DFT results

Within harmonic transition-state theory on r2SCAN+rVV10//rev-vdW-DF2, the reaction Mo(C6H6)2* → Mo(cyclo[CCHCHCHCHCH])(C6H6)* + H* on Mo(110) precovered with 4.6 O per nm² (1.75 nm² cell) (remark: the same calculation in rev-vdW-DF2 missed its lab check on clean surfaces' barriers; may be too fast, as any rise to the separated fragments isn't counted) is found to have a log10 of the forward rate constant in s⁻¹ (200 °C) of 6.5, a log10 of the forward rate constant in s⁻¹ (300 °C) of 7.7 and a log10 of the forward rate constant in s⁻¹ (400 °C) of 8.5.

HCOO(ads) → CO2(ads) + H(ads) on the Rh(111) surface was studied in harmonic transition-state theory on RPBE//rev-vdW-DF2, where its log10 of the forward rate constant in s⁻¹ (200 °C) equals 3.7, its log10 of the forward rate constant in s⁻¹ (300 °C) equals 5.4, its log10 of the forward rate constant in s⁻¹ (400 °C) equals 6.5 and its log10 of the backward rate constant in s⁻¹ (300 °C, per site at unit coverages) equals -0.3.

Si(CH3)2(CHCH2)* dissociation into Si(CH3)2* and CH2CH* on Cu(111) was studied in harmonic transition-state theory on RPBE//rev-vdW-DF2, where its log10 of the forward rate constant in s⁻¹ (200 °C) equals 3.9, its log10 of the forward rate constant in s⁻¹ (300 °C) equals 5.5, its log10 of the forward rate constant in s⁻¹ (400 °C) equals 6.7 and its log10 of the backward rate constant in s⁻¹ (300 °C, per site at unit coverages) equals 11.9.

Within harmonic transition-state theory on rev-vdW-DF2, CH3CH(CH3)CH(CH3)CH3(ads) → CH3CH(CH3)C(CH3)CH3(ads) + H(ads) on the Ru(10-15) surface (remark: this method missed its lab check on barriers) is found to have a log10 of the forward rate constant in s⁻¹ (200 °C) of 9.3, a log10 of the forward rate constant in s⁻¹ (300 °C) of 9.8, a log10 of the forward rate constant in s⁻¹ (400 °C) of 10.1, a log10 of the backward rate constant in s⁻¹ (300 °C, per site at unit coverages) of 6.2 and a log10 of the reaction probability per collision from the gas (300 °C) of 0.0.

the reaction Al(N(CH3)2)Br2* → AlBr2* + N(CH3)2* on Al-terminated Al3Ta(110) was studied in harmonic transition-state theory on rev-vdW-DF2 (remark: this method missed its lab check on barriers), where its log10 of the forward rate constant in s⁻¹ (200 °C) equals 2.1, its log10 of the forward rate constant in s⁻¹ (300 °C) equals 4.1, its log10 of the forward rate constant in s⁻¹ (400 °C) equals 5.5, its log10 of the backward rate constant in s⁻¹ (300 °C, per site at unit coverages) equals 8.5 and its log10 of the reaction probability per collision from the gas (300 °C) equals 0.0.

Within harmonic transition-state theory on optB88-vdW//rev-vdW-DF2, the C–C scission step star-C4* → CCC* + C* on the Al-terminated (110) facet of Al3Ti (star-C4: three bare carbon atoms around a fourth) (remark: the same calculation in rev-vdW-DF2 missed its lab check on barriers) is found to have a log10 of the forward rate constant in s⁻¹ (200 °C) of 3.6, a log10 of the forward rate constant in s⁻¹ (300 °C) of 5.3, a log10 of the forward rate constant in s⁻¹ (400 °C) of 6.6 and a log10 of the backward rate constant in s⁻¹ (300 °C, per site at unit coverages) of -4.0.

the reaction HF* + O* → OH* + F* on Al-terminated θ-CuAl2(001) was studied in harmonic transition-state theory on optB88-vdW//rev-vdW-DF2 (remark: the same calculation in rev-vdW-DF2 missed its lab check on barriers; a lower minimum lies just before the saddle), where its log10 of the forward rate constant in s⁻¹ (200 °C, per site at unit coverages) equals 7.0, its log10 of the forward rate constant in s⁻¹ (300 °C, per site at unit coverages) equals 7.9 and its log10 of the forward rate constant in s⁻¹ (400 °C, per site at unit coverages) equals 8.5.

the reaction Mo(Cp)* → Mo(cyclo[CCHCHCHCH])* + H* on Mo/N-terminated β-Mo2N(001) was studied in harmonic transition-state theory on RPBE//rev-vdW-DF2, where its log10 of the forward rate constant in s⁻¹ (200 °C) equals 2.2, its log10 of the forward rate constant in s⁻¹ (300 °C) equals 3.9, its log10 of the forward rate constant in s⁻¹ (400 °C) equals 5.2 and its log10 of the backward rate constant in s⁻¹ (300 °C, per site at unit coverages) equals 7.2.

Within harmonic transition-state theory on rev-vdW-DF2, H atom transfer from adsorbed CHOH to the Si-terminated NbSi2(10-12) surface, leaving COH* (remark: this method missed its lab check on barriers; the surface itself rearranges) is found to have a log10 of the forward rate constant in s⁻¹ (200 °C) of 7.6, a log10 of the forward rate constant in s⁻¹ (300 °C) of 8.7 and a log10 of the forward rate constant in s⁻¹ (400 °C) of 9.4.

Within harmonic transition-state theory on r2SCAN+rVV10//rev-vdW-DF2, CH3CH2CH* -> CH3CH2C* + H* on δ-Ni2Si(100) with Ni termination, in the b < a < c setting (remark: the same calculation in rev-vdW-DF2 missed its lab check on barriers) is found to have a log10 of the forward rate constant in s⁻¹ (200 °C) of 7.3, a log10 of the forward rate constant in s⁻¹ (300 °C) of 8.3, a log10 of the forward rate constant in s⁻¹ (400 °C) of 9.0 and a log10 of the backward rate constant in s⁻¹ (300 °C, per site at unit coverages) of 7.7.

Within harmonic transition-state theory on rev-vdW-DF2, IrO(CH2CHCHCH2)* dissociation into IrO* and CH2CHCHCH2* on Ir(111) (remark: this method missed its lab check on barriers) is found to have a log10 of the forward rate constant in s⁻¹ (200 °C) of 8.4, a log10 of the forward rate constant in s⁻¹ (300 °C) of 9.2, a log10 of the forward rate constant in s⁻¹ (400 °C) of 9.8 and a log10 of the backward rate constant in s⁻¹ (300 °C, per site at unit coverages) of 4.1.

the surface step AlH3(N(CH3)3)* → AlH2(N(CH3)3)* + H* on the Al/Ni-terminated NiAl(110) surface was studied in harmonic transition-state theory on r2SCAN+rVV10//rev-vdW-DF2 (remark: the same calculation in rev-vdW-DF2 missed its lab check on barriers), where its log10 of the forward rate constant in s⁻¹ (200 °C) equals 12.5, its log10 of the forward rate constant in s⁻¹ (300 °C) equals 12.7, its log10 of the forward rate constant in s⁻¹ (400 °C) equals 12.7, its log10 of the backward rate constant in s⁻¹ (300 °C, per site at unit coverages) equals 11.0 and its log10 of the reaction probability per collision from the gas (300 °C) equals 0.0.